Q: What does r²SCAN give for SrMgSi [Pnma] (gap: HSE06, wavelength: 589, thickness: 500)?
A: The computed Kane energy E_P of the lowest direct interband transition is 0.00 eV.

Q: What does phonons alone in PBEsol, at 300 K give for Rh₂ZrMg [Fm3̄m, cubic]?
A: The electron mean free path at 300 K is 24.5 nm.

Q: What does r²SCAN+rVV10 give for AuTlCl₄ [C2/c, monoclinic]?
A: The heat of formation is -0.8 eV per atom.

Task: estimate the r²SCAN result for Fe2CoCu2Al4 [I4/mmm].
Answer: net magnetic moment μ 0.0 μB per atom

Task: estimate the HSE06 result for MnGe3Se4 [R3m].
Answer: computed band gap 0.5 eV

Q: What does r²SCAN give for Tm2UO6 [Immm]?
A: The average volume per atom is 12 Å^3/atom.

Q: What does r²SCAN give for Nb₃Ba₄KS₁₂ [P6₃, hexagonal]?
A: The average volume per atom is 33 Å^3/atom.

Task: estimate the r²SCAN+rVV10 result for SbAsO₄ [P2₁/m, monoclinic].
Answer: net magnetic moment μ 0.0 μB per atom